Computed values

r²SCAN+rVV10 run on Cu3Al5As2Se6 (space group I213) finished: net spin moment = 0.00 μB/atom
r²SCAN+rVV10 run on Cd₂Be₃Se₄S (space group P1) finished: theoretical density = 4.90 g/cm³, formation energy with respect to competing phases = 52 meV atom⁻¹, cohesive energy = 3.68 eV/atom
r²SCAN+rVV10 run on (010) BiAlHf₂Ti₄O₁₆ surface (space group P2/c) finished: semilocal IP = 8.31 eV, semilocal electron affinity χ = E_vac − EC = 6.16 eV
r²SCAN+U run on Ac4FeAl3O12 (space group R-3m) finished: net spin moment = 0.00 μB/atom
DFT (r2SCAN) run on CuReO4 (space group Fd-3m), (111) surface, on: cation finished: adsorption energy for H₂O bound to a cationic metal or metalloid centre = -0.33 eV, adsorption energy for NH₃ bound to a cationic metal or metalloid centre = -0.51 eV, H₂O adsorption energy minus NH₃ adsorption energy on a metal/metalloid cation = 0.18 eV
DFT (r2SCAN) run on LaY₃Hf₂Ta₂N₁₀ (space group P1) finished: net spin moment = 0.00 μB/atom
DFT (r2SCAN) run on Sr₆Cd₂As₂S₅ (space group R3̄m), neutral S vacancy, S-rich finished: formation enthalpy = 5.29 eV
DFT (r2SCAN) run on (0001) NdMgAlGeTe₂ surface (space group R3̄m) (remark: 4f levels left out) finished: ionisation energy = 5.57 eV
r²SCANh run on PdGa₁₅RhSn₇O₄₀ (space group P1) finished: net spin moment = 0.00 μB/atom
DFT (r2SCAN) run on MgHf₂N₃ (space group Immm), slab: large finished: H adsorption energy (r2SCAN) = -0.47 eV
r²SCAN+rVV10 run on La₂SnOS₄ (space group Pbam) finished: volume = 20.5 Å³/atom
DFT (r2SCAN) run on Pt2Be (space group P4/mmm) finished: theoretical density = 17.46 g/cm³, cohesive energy = 5.62 eV/atom, density of states at the Fermi level = 0.38 per eV per atom
DFT (r2SCAN) run on Hf₇AsO₁₆ (space group P1) finished: theoretical density = 9.47 g/cm³, formation energy with respect to competing phases = 44 meV atom⁻¹, cohesive energy = 7.32 eV/atom
DFT (r2SCAN) run on LaYAl2O6 (space group Pmn21) finished: computed bandgap energy = 5.21 eV
r²SCAN, with the LDA for the positron run on W3CoB3 (space group Cmcm) finished: positron lifetime in the defect-free lattice = 89 ps
r²SCAN+U run on NiPtO₃ (space group P2₁/c) finished: bulk modulus B = 214 GPa
r²SCAN+rVV10 run on EuIn₁₆Ga₁₈GeAs₃₆ (space group Pm) finished: ΔEf = -0.37 eV/atom
DFT (r2SCAN) run on Zn₅O₄S (space group Cmc2₁) finished: bulk modulus B = 129 GPa
DFT (r2SCAN) run on Mn₃Rh₄PdAgIn₃ (space group I4̄m2) (remark: the magnetic order is undecided) finished: net spin moment = 0.00 μB/atom
DFT (r2SCAN) run on PaBO₄ (space group I4₁/a) finished: bulk modulus B = 234 GPa
vdW-DF3-opt2 run on PbHfN₂ (space group P3̄m1) finished: vacuum level difference across the freestanding monolayer = 0.00 eV
r²SCAN+U run on AlIrV2O8 (space group C2/m) finished: ΔEf = -2.23 eV/atom
r²SCAN+U run on iron sesquioxide (space group C2/c) finished: shear modulus of elasticity = 68 GPa, elastic modulus (E) = 180 GPa; vs observed: Fe2O3 (hematite, R-3c): shear modulus 91 GPa (298 K, isotropic average), Young's modulus 200 GPa (approximate)
DFT (r2SCAN) run on MgSi₂O₅ (space group P2/c) finished: theoretical density = 2.80 g/cm³, cohesive energy = 6.17 eV/atom
r²SCAN+U run on Ca₇YCr₇SiO₃₂ (space group I222) finished: bulk modulus B = 85 GPa
r²SCAN+rVV10 run on Ga2GeSiSe2 (space group R3m) finished: ΔEf = -0.44 eV/atom
the study of a defect (r²SCAN, against HSE06's band edges) run on Al₂₈SiC₂₀ (space group R3̄), interstitial H finished: formation energy of the defect with the Fermi level at mid-gap, under growth conditions that favour it = 1.23 eV
DFT (r2SCAN) run on La₅Tl₂ (space group Pnma) finished: volume = 34.4 Å³/atom
an optimally tuned hybrid (PBE-based, with a spin-orbit correction) run on tetragonal barium molybdate(VI) finished: min. direct gap minus Eg (optimally tuned hybrid DFT) = 0.00 eV
DFT (r2SCAN) run on Ni₃PdPt₆B (space group Cmcm) finished: computed bandgap energy = 0.00 eV
DFT (r2SCAN) run on Rh₃Pt₄As₁₀P₄ (space group P2₁/c) finished: volume = 17.1 Å³/atom
DFT (r2SCAN) run on CuTi₁₉N₂₀ (space group Imma) finished: net spin moment = 0.00 μB/atom